r2SCAN+D3(BJ) predicts that MoN2 (P6422) has a V/N of 20 Å³ per atom.
vdW-DF-C09 gives SnPbGeSi (I212121) a DOS near EF (about ±0.4 eV) of 0.136 states/eV per atom.
r²SCAN gives LuYO3 (P21/m) (lattice fixed to that of LaYO3) (remark: without LO-TO splitting) a highest phonon wavenumber at q = 0 (without LO–TO splitting) of 550 cm^-1.
Stillinger-Weber (force field) predicts that Zn5S4Te (P3m1) (-2% uniaxial strain along [1-100]) (remark: without LO-TO splitting) has a highest phonon wavenumber at q = 0 (without LO–TO splitting) of 458 cm^-1.